1. CaFeGaO4 (Cmcm, #63): r²SCAN+U root-mean-square displacement of gallium atoms along a at 298 K 0.081 angstrom, rms displacement of Ga along the b axis at 298 K 0.074 angstrom, r.m.s. amplitude of thermal vibration of Ga along the c-axis at T = 298 K 0.080 angstrom, root-mean-square displacement of oxygen atoms along a at 298 K 0.096 angstrom, rms displacement of O along the b axis at 298 K 0.085 angstrom, r.m.s. amplitude of thermal vibration of O along the c-axis at T = 298 K 0.087 angstrom
2. tetragonal CsN3: r2SCAN r.m.s. amplitude of thermal vibration of Cs along the c-axis at T = 298 K 0.165 angstrom, Cs RMS displacement ⊥ c at 298 K 0.188 angstrom, r.m.s. amplitude of thermal vibration of N along the c-axis at T = 298 K 0.226 angstrom, N RMS displacement ⊥ c at 298 K 0.188 angstrom
3. Fe3Co3Si2 (R3m, #160): r2SCAN r.m.s. amplitude of thermal vibration of Fe along the c-axis at T = 298 K 0.056 angstrom, Fe RMS displacement ⊥ c at 298 K 0.056 angstrom, r.m.s. amplitude of thermal vibration of Co along the c-axis at T = 298 K 0.058 angstrom, Co RMS displacement ⊥ c at 298 K 0.057 angstrom, r.m.s. amplitude of thermal vibration of Si along the c-axis at T = 298 K 0.063 angstrom, Si RMS displacement ⊥ c at 298 K 0.062 angstrom
4. β-MoB2 (R-3m, #166): r2SCAN r.m.s. amplitude of thermal vibration of Mo along the c-axis at T = 298 K 0.042 angstrom, Mo RMS displacement ⊥ c at 298 K 0.044 angstrom, r.m.s. amplitude of thermal vibration of B along the c-axis at T = 298 K 0.061 angstrom, B RMS displacement ⊥ c at 298 K 0.058 angstrom
5. RbTlSiS3 (C2/m): r²SCAN+rVV10 root-mean-square displacement of silicon atoms along a at 298 K 0.134 angstrom, rms displacement of Si along the b axis at 298 K 0.128 angstrom, r.m.s. amplitude of thermal vibration of Si along the c-axis at T = 298 K 0.124 angstrom, root-mean-square displacement of sulfur atoms along a at 298 K 0.162 angstrom, rms displacement of S along the b axis at 298 K 0.162 angstrom, r.m.s. amplitude of thermal vibration of S along the c-axis at T = 298 K 0.152 angstrom
6. Rb3KS2 (P-4m2, #115): r²SCAN+rVV10 r.m.s. amplitude of thermal vibration of Rb along the c-axis at T = 298 K 0.158 angstrom, Rb RMS displacement ⊥ c at 298 K 0.158 angstrom, r.m.s. amplitude of thermal vibration of K along the c-axis at T = 298 K 0.165 angstrom, K RMS displacement ⊥ c at 298 K 0.166 angstrom, r.m.s. amplitude of thermal vibration of S along the c-axis at T = 298 K 0.147 angstrom, S RMS displacement ⊥ c at 298 K 0.147 angstrom
7. Ba2La2ZnW2O12 (R-3, #148): r2SCAN r.m.s. amplitude of thermal vibration of W along the c-axis at T = 298 K 0.064 angstrom, W RMS displacement ⊥ c at 298 K 0.061 angstrom, r.m.s. amplitude of thermal vibration of O along the c-axis at T = 298 K 0.100 angstrom, O RMS displacement ⊥ c at 298 K 0.093 angstrom
8. wurtzite-stannite Cu2MnGeS4: r2SCAN root-mean-square displacement of copper atoms along a at 298 K 0.125 angstrom, rms displacement of Cu along the b axis at 298 K 0.126 angstrom, r.m.s. amplitude of thermal vibration of Cu along the c-axis at T = 298 K 0.118 angstrom, root-mean-square displacement of manganese atoms along a at 298 K 0.109 angstrom, rms displacement of Mn along the b axis at 298 K 0.117 angstrom, r.m.s. amplitude of thermal vibration of Mn along the c-axis at T = 298 K 0.111 angstrom
9. Cu2InBSe4 (I-4, #82): r2SCAN r.m.s. amplitude of thermal vibration of Se along the c-axis at T = 298 K 0.092 angstrom, Se RMS displacement ⊥ c at 298 K 0.090 angstrom
10. Na2Cu2TeO6 (C2/m, #12): r2SCAN root-mean-square displacement of tellurium atoms along a at 298 K 0.064 angstrom, rms displacement of Te along the b axis at 298 K 0.053 angstrom, r.m.s. amplitude of thermal vibration of Te along the c-axis at T = 298 K 0.071 angstrom, root-mean-square displacement of oxygen atoms along a at 298 K 0.089 angstrom, rms displacement of O along the b axis at 298 K 0.074 angstrom, r.m.s. amplitude of thermal vibration of O along the c-axis at T = 298 K 0.092 angstrom
11. KCr3S5 (C2/m): r2SCAN root-mean-square displacement of sulfur atoms along a at 298 K 0.086 angstrom, rms displacement of S along the b axis at 298 K 0.076 angstrom, r.m.s. amplitude of thermal vibration of S along the c-axis at T = 298 K 0.082 angstrom
12. monoclinic LuNiO3: r²SCAN+U root-mean-square displacement of oxygen atoms along a at 298 K 0.073 angstrom, rms displacement of O along the b axis at 298 K 0.071 angstrom, r.m.s. amplitude of thermal vibration of O along the c-axis at T = 298 K 0.074 angstrom
13. LaIr2As2 (P4/nmm, #129): r2SCAN r.m.s. amplitude of thermal vibration of La along the c-axis at T = 298 K 0.074 angstrom, La RMS displacement ⊥ c at 298 K 0.073 angstrom, r.m.s. amplitude of thermal vibration of Ir along the c-axis at T = 298 K 0.072 angstrom, Ir RMS displacement ⊥ c at 298 K 0.072 angstrom, r.m.s. amplitude of thermal vibration of As along the c-axis at T = 298 K 0.070 angstrom, As RMS displacement ⊥ c at 298 K 0.069 angstrom
14. InIrO4 (P2_1/c, #14): r2SCAN root-mean-square displacement of indium atoms along a at 298 K 0.073 angstrom, rms displacement of In along the b axis at 298 K 0.071 angstrom, r.m.s. amplitude of thermal vibration of In along the c-axis at T = 298 K 0.065 angstrom, root-mean-square displacement of iridium atoms along a at 298 K 0.051 angstrom, rms displacement of Ir along the b axis at 298 K 0.049 angstrom, r.m.s. amplitude of thermal vibration of Ir along the c-axis at T = 298 K 0.047 angstrom
15. Zn2GeSiAs4 (I-42m, #121): r2SCAN r.m.s. amplitude of thermal vibration of As along the c-axis at T = 298 K 0.085 angstrom, As RMS displacement ⊥ c at 298 K 0.087 angstrom
16. ErRhSi (Pnma): r2SCAN root-mean-square displacement of erbium atoms along a at 298 K 0.072 angstrom, rms displacement of Er along the b axis at 298 K 0.076 angstrom, r.m.s. amplitude of thermal vibration of Er along the c-axis at T = 298 K 0.074 angstrom, root-mean-square displacement of rhodium atoms along a at 298 K 0.071 angstrom, rms displacement of Rh along the b axis at 298 K 0.068 angstrom, r.m.s. amplitude of thermal vibration of Rh along the c-axis at T = 298 K 0.074 angstrom
17. Ni5Ir (P-62m, #189): r2SCAN r.m.s. amplitude of thermal vibration of Ni along the c-axis at T = 298 K 0.069 angstrom, Ni RMS displacement ⊥ c at 298 K 0.069 angstrom, r.m.s. amplitude of thermal vibration of Ir along the c-axis at T = 298 K 0.062 angstrom, Ir RMS displacement ⊥ c at 298 K 0.056 angstrom
18. Ni(SCN)2 (C2/m, #12): r²SCAN+rVV10 root-mean-square displacement of nickel atoms along a at 298 K 0.087 angstrom, rms displacement of Ni along the b axis at 298 K 0.110 angstrom, r.m.s. amplitude of thermal vibration of Ni along the c-axis at T = 298 K 0.116 angstrom, root-mean-square displacement of carbon atoms along a at 298 K 0.091 angstrom, rms displacement of C along the b axis at 298 K 0.115 angstrom, r.m.s. amplitude of thermal vibration of C along the c-axis at T = 298 K 0.115 angstrom
19. double perovskite LiLa2NbO6: r2SCAN root-mean-square displacement of lithium atoms along a at 298 K 0.138 angstrom, rms displacement of Li along the b axis at 298 K 0.140 angstrom, r.m.s. amplitude of thermal vibration of Li along the c-axis at T = 298 K 0.125 angstrom, root-mean-square displacement of lanthanum atoms along a at 298 K 0.084 angstrom, rms displacement of La along the b axis at 298 K 0.084 angstrom, r.m.s. amplitude of thermal vibration of La along the c-axis at T = 298 K 0.080 angstrom
20. Ca2PI (R-3m, #166): r²SCAN+rVV10 r.m.s. amplitude of thermal vibration of Ca along the c-axis at T = 298 K 0.105 angstrom, Ca RMS displacement ⊥ c at 298 K 0.102 angstrom, r.m.s. amplitude of thermal vibration of P along the c-axis at T = 298 K 0.110 angstrom, P RMS displacement ⊥ c at 298 K 0.090 angstrom, r.m.s. amplitude of thermal vibration of I along the c-axis at T = 298 K 0.112 angstrom, I RMS displacement ⊥ c at 298 K 0.122 angstrom
21. NaSrP3O9 (P-1, #2): r2SCAN root-mean-square displacement of phosphorus atoms along a at 298 K 0.075 angstrom, rms displacement of P along the b axis at 298 K 0.088 angstrom, r.m.s. amplitude of thermal vibration of P along the c-axis at T = 298 K 0.083 angstrom, root-mean-square displacement of oxygen atoms along a at 298 K 0.104 angstrom, rms displacement of O along the b axis at 298 K 0.116 angstrom, r.m.s. amplitude of thermal vibration of O along the c-axis at T = 298 K 0.108 angstrom
22. Sr6YRh(BO3)6 (R-3): r2SCAN r.m.s. amplitude of thermal vibration of B along the c-axis at T = 298 K 0.073 angstrom, B RMS displacement ⊥ c at 298 K 0.078 angstrom, r.m.s. amplitude of thermal vibration of O along the c-axis at T = 298 K 0.084 angstrom, O RMS displacement ⊥ c at 298 K 0.095 angstrom
23. ScMo2O7F (P2/c, #13): r2SCAN root-mean-square displacement of scandium atoms along a at 298 K 0.064 angstrom, rms displacement of Sc along the b axis at 298 K 0.072 angstrom, r.m.s. amplitude of thermal vibration of Sc along the c-axis at T = 298 K 0.073 angstrom, root-mean-square displacement of molybdenum atoms along a at 298 K 0.073 angstrom, rms displacement of Mo along the b axis at 298 K 0.064 angstrom, r.m.s. amplitude of thermal vibration of Mo along the c-axis at T = 298 K 0.057 angstrom
24. TlYSe2 (R-3m): r²SCAN+rVV10 r.m.s. amplitude of thermal vibration of Tl along the c-axis at T = 298 K 0.148 angstrom, Tl RMS displacement ⊥ c at 298 K 0.149 angstrom, r.m.s. amplitude of thermal vibration of Y along the c-axis at T = 298 K 0.104 angstrom, Y RMS displacement ⊥ c at 298 K 0.089 angstrom, r.m.s. amplitude of thermal vibration of Se along the c-axis at T = 298 K 0.100 angstrom, Se RMS displacement ⊥ c at 298 K 0.097 angstrom